amorphous InGaZnO4 with a low mass density of 5.24 g cm⁻³, O atom (bonded to 1 In and 3 Zn; 3.75 Å from the defect) at an O vacancy (charge +2; the missing O was bonded to 1 In, 1 Ga and 1 Zn; nearest metals In at 2.6 Å, Zn at 2.9 Å and Zn at 3.4 Å) by r2SCAN (remark: not checked against measurements; a learned potential made the glass; includes a lasting rearrangement of the glass; without the cell's charged background, about 0.2 eV higher per unit of positive charge; with the core hole its sign may differ) -> initial-state O 1s binding-energy shift (relative to its element's mean in the defect-free film) 0.16 eV, initial-state O 1s binding-energy shift (relative to the same atom without the defect) 0.06 eV